Computed values

When orthorhombic Cs<sub>2</sub>Cu(CO<sub>3</sub>)<sub>2</sub> in Fdd2, #43 is calculated with r2SCAN+U, the hull distance is 0.0 meV/atom and the volumetric mass density is 3.88 g cm⁻³.